First-principles data

scandium tantalate in Cmmm, orthorhombic, +1.6% biaxial strain in (001), no Poisson relaxation
functional: MACE-MPA-0+D3(BJ) (machine-learned potential)
strain energy: 7.992 meV atom⁻¹
average in-plane normal stress (+ tensile, − compressive): 6.420 GPa

Sn2Si7C in P1, triclinic, -1.2% biaxial strain parallel to (001)
functional: GFN1-xTB (tight binding)
strain energy: 2.696 meV atom⁻¹
average in-plane normal stress (+ tensile, − compressive): -1.739 GPa

cubic boron phosphide, -2.4% biaxial strain parallel to (110)
functional: LDA
strain energy: 20.51 meV atom⁻¹
average in-plane normal stress (+ tensile, − compressive): -11.84 GPa

GeSi4 in R3m, -2.25% uniaxial strain along [11-20]
functional: PBEsol
strain energy: 5.172 meV atom⁻¹
σ (uniaxial, tension positive): -3.607 GPa